tetragonal La<sub>2</sub>Ir<sub>3</sub>NiP<sub>4</sub> (P-4m2) by r2SCAN meta-GGA → cell volume per atom 16.9 A^3/atom
trigonal La<sub>2</sub>InGaC<sub>2</sub>O<sub>2</sub> (P3m1) by SevenNet-0+D3(BJ) (machine-learned potential) → formation energy per atom -1.16 eV per atom
Hf3Ta2N5 (C2/m), +2.4% biaxial strain in the (001) plane by DFT (PBEsol) → cell volume per atom 11.3 A^3/atom
hexagonal Au<sub>5</sub>Pt (P-62m) by EAM (force field) → VRH shear modulus G 29.28 GPa, E<sub>VRH</sub> 83.00 GPa, elastic tensor component C<sub>11</sub> 210.1 GPa, elastic tensor component C<sub>12</sub> 154.9 GPa, elastic tensor component C<sub>13</sub> 133.2 GPa, elastic tensor component C<sub>33</sub> 240.0 GPa
PdNi2AuIn2 (Cmmm) by OFR2 (remark: doubtful: it includes the strain energy of another functional's geometry) → formation energy per atom -0.13 eV per atom
orthorhombic MgBeZn<sub>2</sub>Se<sub>4</sub> (Ama2) by MACE-MPA-0 (machine-learned potential) → formation energy per atom -0.85 eV per atom
tetragonal TiLiAu (I4mm) by DFT (PBEsol) (remark: not the ground state) → electronic DOS in a window of about ±0.2 eV centered on the Fermi energy 0.724 states/eV per atom, avg. Fermi velocity v<sub>F</sub> 2.334 10⁵ m/s, degree of spin polarisation around E<sub>F</sub> 20.43 %, highest spin moment of any atom 0.434 μB
TbPtP (F-43m) by r2SCAN meta-GGA → incompressibility 132 GPa